DFT results

At the r2SCAN, with a core hole level, PRhSiTh₂ (No. 194) (element: Rh) shows a mean EB(Rh 3d5/2) with the core hole included of 306.99 eV and a range of Rh 3d5/2 core-level binding energies across sites of 0.00 eV.